Calculated properties

[r2SCAN] Ca-Ga compound Ca2Ga (space group Pnma, orthorhombic): N_3d(EF) of Ca in states/(eV·Ca atom) = 0.47, N_4s(EF) of Ga in states/(eV·Ga atom) = 0.006, N_4p(EF) of Ga in states/(eV·Ga atom) = 1.18
[r2SCAN] strontium zinc silicide Sr3Zn2Si4 (space group C2/m, monoclinic): unscreened free-carrier plasma energy ħω_p = 2.38 eV, minimum unscreened ħω_p over polarizations = 1.14 eV, ħω of the lowest plasmon = 12.60 eV, total solar absorptance of an opaque surface = 59 %, T_vis of a 10 nm film = 31 %, energy width ΔE of the hyperbolic window = 0.11 eV